- 3C-silicon carbide, substitutional Fe on the Si site, 3C polytype, charge +1, spin 1/2, about D2d symmetry, nucleus: Si with 4 C at 1.88 to 1.92 Å, 3.09 Å from the atom with the most spin, mean of 4 alike: HSE06 (remark: the ground state is unsure; may be spin-contaminated; the isotropic part lacks core polarization) Si-29 contact hyperfine constant -28.2 MHz, anisotropic HF interaction constant b for ²⁹Si (defined by A∥ = a + 2b) -2.15 MHz